Simulation summary

TiAl2(10-10) surface [P6_3/mmc], slab thickness = 8.8 Å by BEEF-vdW (remark: doubtful: it includes the strain energy of another functional's geometry) -> γ_surf 1.64 J m⁻²
Rh2Pt(100) surface [I4/mmm], slab thickness = 6.8 Å by r²SCAN -> γ_surf 2.42 J m⁻²
Pd2AuBi(110) surface [Fm-3m], slab thickness = 9.3 Å by HSE06 (remark: doubtful: it includes the strain energy of another functional's geometry) -> γ_surf 0.79 J m⁻²
Zr3MnAl3Si2(10-10) surface [P-62m], slab thickness = 17.0 Å by HSE06 (remark: doubtful: it includes the strain energy of another functional's geometry) -> γ_surf 1.73 J m⁻²